α-cristobalite SiO2(101) with 4.9 single silanols per nm², O atom (in HIOSb; bonded to H and Sb; accepting an H bond from O, donating an H bond to O) of the adsorbed product of the step O-SbI2* + H2O → O-SbI(OH)* + HI (earlier: SbI3 binds at O-H and loses I as HI), coverage 0.61 per nm² | r2SCAN ΔSCF on r2SCAN+rVV10 geometries (remark: its lab check passed, but had no case like this; the product may have lower forms) | O 1s CLS in the initial-state approximation, relative to the substrate peak: 0.22 eV